First-principles data

Task: estimate the optB88-vdW result for As2 Fe1 Zr2 in P6_3/mmc.
Answer: electronic density of states near the Fermi level (within about 0.2 eV) 0.563 states/eV per atom